Computed values

Crystal & Symmetry & System & experiment & Functional & Remark & Result \\
\hline
Ca3LaFe4C4 & I4mm & -1.5% biaxial strain in the (100) plane & - & HISS & - & V/N 15.9 Å3/atom \\
Ag2CO3 & P21/m & at 8 GPa & Ag2CO3 (monoclinic, P21/m) at ambient pressure: band gap = 2.5 eV & HSE06 & - & calculated bandgap 1.99 eV \\
BaZrAs2O8 & P-3 & - & - & HSE06 & - & V/N 16.2 Å3/atom \\
sodium cobalt oxide & P4/nmm & - & - & r2SCAN+SOC & not the ground state & magnetic moment per atom 1.00 μB per atom \\
NiCuTe & P4/nmm & - & - & HISS & - & calculated bandgap 0.00 eV \\
SnTiSi2O7 & C2 & - & - & r²SCAN & without LO-TO splitting & maximum zone-center phonon frequency (no LO-TO splitting) 1018 cm^-1 \\
Pd2PtAu & P4/mmm & on the lattice of Pd2CoAu & - & HSE06 & - & minimum optical phonon frequency ω_min at the Γ point (imaginary modes negative) 86.74 cm^-1 \\
BaCu2GeSe4 & I222 & - & - & rev-vdW-DF2 & without LO-TO splitting & maximum zone-center phonon frequency (no LO-TO splitting) 274 cm^-1 \\